Calculated properties

A Ge_In center (next to 1 N) in In₃AlN₂As₂ (Cm) (1 of 12 replaced) was studied in HSE06, where its substitution energy equals -0.31 eV. A Zn_Ga center in ordered In₀.₅Ga₀.₅Sn (P4/mmm) (1 of 8 replaced) was studied in MS1 (remark: doubtful: it includes the strain energy of another functional's geometry), where its substitution energy equals 0.61 eV. A Cl_S center (site 3 of 4) in PtSTe (Pm) (1 of 16 replaced) was studied in HSE06+D3(BJ) (remark: doubtful: it relaxed to a cell whose proportions differ from the given one's by over 8%), where its substitution energy equals 0.46 eV. Within r²SCAN, a Nb_Ga center in FeCo₂Ga (Fm3̄m) (1 of 8 replaced) is found to have a substitution energy of 0.50 eV.